Computed values

## Co2Ir (C2/m), 193Ir Mössbauer spectrum
r2SCAN results
ΔE$_{Q}$(Ir): 0.65 mm/s
EFG V$_{zz}$ (Ir): 4.21 ×10²¹ V/m²
Ir quadrupolar asymmetry parameter η$_{Q}$: 0.20

## Pd3AuTe8 (C2/m), 197Au Mössbauer spectrum
r2SCAN+rVV10 results
ΔE$_{Q}$(Au): 0.99 mm/s
EFG V$_{zz}$ (Au): 8.91 ×10²¹ V/m²
Au quadrupolar asymmetry parameter η$_{Q}$: 0.54

## Sr4ZnSn (P-1), 119Sn Mössbauer spectrum
r2SCAN results
ΔE$_{Q}$(Sn): -0.85 mm/s
EFG V$_{zz}$ (Sn): 9.66 ×10²¹ V/m²
Sn quadrupolar asymmetry parameter η$_{Q}$: 0.59

## PtCuAuZn (Pmmm), 197Au Mössbauer spectrum
r2SCAN results
ΔE$_{Q}$(Au): 2.27 mm/s
EFG V$_{zz}$ (Au): 20.6 ×10²¹ V/m²
Au quadrupolar asymmetry parameter η$_{Q}$: 0.49

## Pd$_{2}$AuZn$_{3}$ (P4/mmm), 197Au Mössbauer spectrum
r2SCAN results
ΔE$_{Q}$(Au): 0.82 mm/s
EFG V$_{zz}$ (Au): 7.76 ×10²¹ V/m²
Au quadrupolar asymmetry parameter η$_{Q}$: 0.00

## Zr$_{3}$AuIn$_{2}$ (P4/mmm), 197Au Mössbauer spectrum
r2SCAN results
ΔE$_{Q}$(Au): -1.92 mm/s
EFG V$_{zz}$ (Au): -18.1 ×10²¹ V/m²
Au quadrupolar asymmetry parameter η$_{Q}$: 0.00

## CaAu2In5 (Immm), 197Au Mössbauer spectrum
r2SCAN results
ΔE$_{Q}$(Au): -1.09 mm/s
EFG V$_{zz}$ (Au): -9.83 ×10²¹ V/m²
Au quadrupolar asymmetry parameter η$_{Q}$: 0.52

## AuSn4Sb (Cmcm), 197Au Mössbauer spectrum
r2SCAN results
ΔE$_{Q}$(Au): -0.89 mm/s
EFG V$_{zz}$ (Au): -8.30 ×10²¹ V/m²
Au quadrupolar asymmetry parameter η$_{Q}$: 0.22

## Zr$_{3}$Ti$_{2}$Ir$_{3}$ (P6$_{3}$/mcm), 193Ir Mössbauer spectrum
r2SCAN results
ΔE$_{Q}$(Ir): 0.78 mm/s
EFG V$_{zz}$ (Ir): 5.00 ×10²¹ V/m²
Ir quadrupolar asymmetry parameter η$_{Q}$: 0.24

## Zr$_{12}$AuIn$_{3}$ (P4/mmm), 197Au Mössbauer spectrum
r2SCAN results
ΔE$_{Q}$(Au): -0.11 mm/s

## AuSnF6 (P-1), 197Au Mössbauer spectrum
r2SCAN+rVV10 results
ΔE$_{Q}$(Au): -2.90 mm/s
EFG V$_{zz}$ (Au): -27.3 ×10²¹ V/m²
Au quadrupolar asymmetry parameter η$_{Q}$: 0.04

## Ti$_{6}$IrTe$_{2}$ (P$\bar{6}$2m), 193Ir Mössbauer spectrum
r2SCAN results
ΔE$_{Q}$(Ir): 5.60 mm/s
EFG V$_{zz}$ (Ir): 36.3 ×10²¹ V/m²
Ir quadrupolar asymmetry parameter η$_{Q}$: 0.00

## Zr$_{2}$AuGa$_{2}$ (C2/m), 197Au Mössbauer spectrum
r2SCAN results
ΔE$_{Q}$(Au): 1.77 mm/s
EFG V$_{zz}$ (Au): 16.3 ×10²¹ V/m²
Au quadrupolar asymmetry parameter η$_{Q}$: 0.36

## RhIr$_{2}$Sn$_{4}$ (C2/m), 193Ir Mössbauer spectrum
r2SCAN results
ΔE$_{Q}$(Ir): -1.69 mm/s
EFG V$_{zz}$ (Ir): -10.1 ×10²¹ V/m²
Ir quadrupolar asymmetry parameter η$_{Q}$: 0.73

## Ta4AuC2P (P-6m2), 197Au Mössbauer spectrum
r2SCAN results
ΔE$_{Q}$(Au): -4.24 mm/s
EFG V$_{zz}$ (Au): -39.9 ×10²¹ V/m²
Au quadrupolar asymmetry parameter η$_{Q}$: 0.00

## BaCaAu$_{2}$Zn$_{2}$ (P$\bar{3}$m1), 197Au Mössbauer spectrum
r2SCAN results
ΔE$_{Q}$(Au): 2.24 mm/s
EFG V$_{zz}$ (Au): 21.1 ×10²¹ V/m²
Au quadrupolar asymmetry parameter η$_{Q}$: 0.00

## La$_{8}$CoRh$_{2}$Ir (P2/m), 193Ir Mössbauer spectrum
r2SCAN results
ΔE$_{Q}$(Ir): 2.92 mm/s
EFG V$_{zz}$ (Ir): 17.0 ×10²¹ V/m²
Ir quadrupolar asymmetry parameter η$_{Q}$: 0.86

## TlAg$_{2}$AuBr$_{6}$ (P1), 197Au Mössbauer spectrum
r2SCAN+rVV10 results
ΔE$_{Q}$(Au): -0.39 mm/s
EFG V$_{zz}$ (Au): -3.52 ×10²¹ V/m²
Au quadrupolar asymmetry parameter η$_{Q}$: 0.47

## Mg$_{5}$AuIn (P4/mmm), 197Au Mössbauer spectrum
r2SCAN results
ΔE$_{Q}$(Au): 0.65 mm/s
EFG V$_{zz}$ (Au): 6.12 ×10²¹ V/m²
Au quadrupolar asymmetry parameter η$_{Q}$: 0.00

## Sc3Ir2Zn (Cmmm), 193Ir Mössbauer spectrum
r2SCAN results
ΔE$_{Q}$(Ir): -0.40 mm/s
EFG V$_{zz}$ (Ir): -2.61 ×10²¹ V/m²
Ir quadrupolar asymmetry parameter η$_{Q}$: 0.03

## NaAu(NO$_{3}$)$_{4}$ (P2$_{1}$/c), 197Au Mössbauer spectrum
r2SCAN results
ΔE$_{Q}$(Au): 0.88 mm/s
EFG V$_{zz}$ (Au): 8.11 ×10²¹ V/m²
Au quadrupolar asymmetry parameter η$_{Q}$: 0.36

## Sc2IrPt3Si4 (P-4m2), 193Ir Mössbauer spectrum
r2SCAN results
ΔE$_{Q}$(Ir): -1.32 mm/s
EFG V$_{zz}$ (Ir): -8.58 ×10²¹ V/m²
Ir quadrupolar asymmetry parameter η$_{Q}$: 0.00

## Au$_{2}$Al$_{2}$Sn (I4/mmm), 197Au Mössbauer spectrum
r2SCAN results
ΔE$_{Q}$(Au): -1.82 mm/s
EFG V$_{zz}$ (Au): -17.1 ×10²¹ V/m²
Au quadrupolar asymmetry parameter η$_{Q}$: 0.00

## TaNbIrPd (Pmmm), 193Ir Mössbauer spectrum
r2SCAN results
ΔE$_{Q}$(Ir): -1.12 mm/s
EFG V$_{zz}$ (Ir): -7.25 ×10²¹ V/m²
Ir quadrupolar asymmetry parameter η$_{Q}$: 0.02

## Li$_{6}$IrO$_{6}$ (R$\bar{3}$), 193Ir Mössbauer spectrum
r2SCAN results
ΔE$_{Q}$(Ir): 0.09 mm/s
EFG V$_{zz}$ (Ir): 0.59 ×10²¹ V/m²
Ir quadrupolar asymmetry parameter η$_{Q}$: 0.00

## Mg$_{4}$AgAu$_{2}$ (R$\bar{3}$m), 197Au Mössbauer spectrum
r2SCAN results
ΔE$_{Q}$(Au): 0.19 mm/s
EFG V$_{zz}$ (Au): 1.77 ×10²¹ V/m²
Au quadrupolar asymmetry parameter η$_{Q}$: 0.00

## ScIr$_{2}$PdB (P4/mmm), 193Ir Mössbauer spectrum
r2SCAN results
ΔE$_{Q}$(Ir): 3.24 mm/s
EFG V$_{zz}$ (Ir): 18.4 ×10²¹ V/m²
Ir quadrupolar asymmetry parameter η$_{Q}$: 0.96

## Sr$_{2}$AuGeSi$_{2}$ (Fmmm), 197Au Mössbauer spectrum
r2SCAN results
ΔE$_{Q}$(Au): 3.90 mm/s
EFG V$_{zz}$ (Au): 35.9 ×10²¹ V/m²
Au quadrupolar asymmetry parameter η$_{Q}$: 0.37

## BaRhIrZn (R3m), 193Ir Mössbauer spectrum
r2SCAN results
ΔE$_{Q}$(Ir): 2.28 mm/s
EFG V$_{zz}$ (Ir): 14.8 ×10²¹ V/m²
Ir quadrupolar asymmetry parameter η$_{Q}$: 0.00

## MgIr$_{2}$Cu (C2/m), 193Ir Mössbauer spectrum
r2SCAN results
ΔE$_{Q}$(Ir): 1.02 mm/s
EFG V$_{zz}$ (Ir): 5.87 ×10²¹ V/m²
Ir quadrupolar asymmetry parameter η$_{Q}$: 0.88

## AuZr$_{4}$N$_{3}$ (P6$_{3}$/mmc), 197Au Mössbauer spectrum
r2SCAN results
ΔE$_{Q}$(Au): -4.92 mm/s
EFG V$_{zz}$ (Au): -46.4 ×10²¹ V/m²
Au quadrupolar asymmetry parameter η$_{Q}$: 0.00

## Sc$_{3}$Ir$_{2}$CuAl$_{3}$ (P$\bar{6}$2m), 193Ir Mössbauer spectrum
r2SCAN results
ΔE$_{Q}$(Ir): 4.57 mm/s
EFG V$_{zz}$ (Ir): 29.7 ×10²¹ V/m²
Ir quadrupolar asymmetry parameter η$_{Q}$: 0.00